Simulation summary

[DFT (r2SCAN)] Cu3MoS4 in P-43m: number of 3d electrons per copper atom in filled states = 9.7, EF-referenced center of mass of the occupied Cu 3d partial DOS = -3.52 eV, number of 4d electrons per molybdenum atom in filled states = 5.2, EF-referenced center of mass of the occupied Mo 4d partial DOS = -4.79 eV, number of 3p electrons per sulfur atom in filled states = 4.6, EF-referenced center of mass of the occupied S 3p partial DOS = -4.97 eV
[DFT (r2SCAN)] Gd2Pt4ZnSi3 in P-4m2, tetragonal: average net Bader charge per Gd atom = 1.72 e, average net Bader charge per Pt atom = -1.60 e, average net Bader charge per Zn atom = 0.38 e, average net Bader charge per Si atom = 0.86 e
[DFT (r2SCAN)] Ti4Ta2Mo in P-1, triclinic: magnitude of CQ(Mo) = 3.13 MHz, highest-frequency Mo NQR line = 0.847 MHz
[DFT (r2SCAN)] Ir2Te3 in Pbcn, orthorhombic: plasma energy ħω_p = 0.71 eV, root-mean-square Fermi velocity = 2.75 ×10⁵ m/s, ρλ = 295 ×10⁻¹⁶ Ω m², plasma frequency along the direction where it is lowest = 0.58 eV, largest principal plasma frequency = 0.89 eV, ρλ product along the best axis = 218 ×10⁻¹⁶ Ω m²
[r2SCAN+U shifted to the HSE06 gap] Sr5Ca3Mn5Ti3O24 in P1, triclinic: zero-frequency electronic refractive index = 2.44, ion-clamped dielectric constant = 5.95, 589 nm refractive index = 2.69, static electronic birefringence = 0.031, birefringence at 589 nm = 0.096, E_onset (direct absorption, α = 1/μm) = 2.35 eV
[r2SCAN+rVV10] La3Au3Bi4 in I-43d, cubic: valence-band separation Ev1 − Ev2 = 0.00 eV
[r2SCAN+U] MgFeP2O7 in P-1, triclinic: elastic stiffness constant C45 = -12.7 GPa, elastic stiffness constant C46 = 1.4 GPa, elastic stiffness constant C56 = -2.0 GPa
[DFT (r2SCAN)] MgHfZr2N4 in P2/m, monoclinic: compression modulus = 236 GPa
[DFT (r2SCAN)] ReP2O7 in P-1, triclinic: effective mass of electrons = 4.20 m0
[DFT (r2SCAN)] RaCm2F8 in C2/m, monoclinic: energy of the next same-spin conduction band above the lowest conduction band = 0.00 eV, effective hole mass = 30 m0, hole DOS mass mdh = 18 m0, VB effective density of states at room temperature = 2e+21 cm^-3, energy offset ΔE to the next same-spin valence band = 0.00 eV
[DFT (r2SCAN)] Mn2Al9 in P21/c, monoclinic: average Bader volume of Mn = 25.7 Å³, average Bader volume of Al = 13.1 Å³
[r2SCAN+rVV10] RbAgMgS2 in Cmme, orthorhombic: me* (DOS) = 0.80 m0, effective DOS Nc (T = 300 K) = 1.8e+19 cm^-3, energy of the next conduction band above the lowest one = 0.26 eV, effective hole mass = 0.73 m0, hole DOS mass mdh = 1.2 m0, VB effective density of states at room temperature = 3.3e+19 cm^-3